{"compound": "Si–Si dimer with H3C– on the left atom and –CH3 on the right under −0.5% applied strain", "method": "DFT-PBE", "combined strain and steric hindrance energy [eV per dimer]": 0.25, "ionization potential [eV]": 3.69}
{"compound": "Si–Si dimer with HO– on the left atom and –CH3 on the right under +1.5% applied strain", "method": "DFT-PBE", "combined strain and steric hindrance energy [eV per dimer]": 0.11, "ionization potential [eV]": 3.93}
{"compound": "Si–O–Si(O) dimer terminated by H3CO (left) and Br (right) and strained by +1%", "method": "DFT-PBE", "combined strain and steric hindrance energy [eV per dimer]": 0.56, "ionization potential [eV]": 4.68}
{"compound": "surface of F–Si–Si(O)(O)–CH3 dimers strained by +1%", "method": "DFT-PBE", "combined strain and steric hindrance energy [eV per dimer]": 0.92}
{"compound": "oxygen-bridged dimer F-Si(CH2)-O-Si-CH3 strained by +1%", "method": "DFT-PBE", "combined strain and steric hindrance energy [eV per dimer]": 1.07}
{"compound": "H3C–Si–Si–NH2 dimers at −0.5% strain", "method": "DFT-PBE", "combined strain and steric hindrance energy [eV per dimer]": 0.19, "ionization potential [eV]": 3.69}
{"compound": "H3CO–Si(O)(O)–Si–CH3 dimers at +0.5% strain", "method": "DFT-PBE", "combined strain and steric hindrance energy [eV per dimer]": 0.78, "ionization potential [eV]": 3.69}
{"compound": "dimerized Si surface functionalized as HS–Si–Si–OCH3", "method": "DFT-PBE", "combined strain and steric hindrance energy [eV per dimer]": 0.07, "ionization potential [eV]": 4.28}